Formula & Space group & Method & Energy of formation [eV/atom] & experimental value \\
\hline
MgB4O6(OH)2 & P2, no. 3 & HSE06+D3 & -2.3 & - \\
BaCa(CO3)2 & R-3c, no. 167 & r2SCAN meta-GGA & -2.4 & - \\
Ra2MnReO6 & R-3m & r2SCAN meta-GGA & -2.4 & - \\
Ba3PtI4 & P63/m & r2SCAN+rVV10 & -1.7 & - \\
mercury sulfide HgS & Cmcm, no. 63 & r2SCAN+rVV10 & -0.2 & HgS (α (cinnabar), P3121): formation enthalpy = -58.2 kJ/mol (298 K) \\
CeMg2Hg & P4/nmm & r2SCAN meta-GGA & -0.3 & - \\
Mg5N3Br & P-6m2 & r2SCAN meta-GGA & -0.9 & - \\
MoAu2Al7 intermetallic & I4/mmm, no. 139 & r2SCAN meta-GGA & -0.3 & - \\
layered double perovskite Cs4CdSb2Cl12 & - & r2SCAN+rVV10 & -1.8 & - \\
potassium copper zirconium sulfide K2Cu2ZrS4 & P42/mcm, no. 132 & DFT (PBE) & -1.1 & - \\
SrCaSi2N4 & C2 & r2SCAN meta-GGA & -1.4 & - \\
ZnVP2O7 & P21/c, no. 14 & r2SCAN+U & -2.4 & - \\
Cs2MnCl4 & I4/mmm & r2SCAN+U+rVV10 & -2.1 & Cs2MnCl4 (phase not stated): formation enthalpy = -333.8 kcal/mol (298 K, solution calorimetry) \\
TaBe2B6 & P63/mmc & r2SCAN meta-GGA & -0.1 & - \\
lithium hafnium rhenium oxide LiHf2ReO8 & P2/c, no. 13 & r2SCANh & -2.7 & - \\
silver palladium oxide Ag2Pd3O8 & Cm, no. 8 & DFT (PBEsol) & -0.3 & - \\